Calculated properties

Task: estimate the HSE06 ΔSCF on r²SCAN geometries result for a Ga atom (neighbours O at 1.84, 1.87, 1.88 and 1.92 Å; nearest metal Ga at 2.82 Å; 2.29 Å from the defect) at an O vacancy (charge +2; the missing O was bonded to 1 Ga and 3 Zn; nearest metals Ga at 2.3 Å, Zn at 2.6 Å, Zn at 3.1 Å, Zn at 3.5 Å and Ga at 3.6 Å) in low-density amorphous structure of InGaZnO₄ at 5.53 grams per cubic centimetre (remark: not checked against measurements; a learned potential made the glass; without the cell's charged background, about 0.2 eV higher per unit of positive charge).
Answer: Ga 2p chemical shift in binding energy, referenced to the average of all Ga sites in the defect-free film 0.78 eV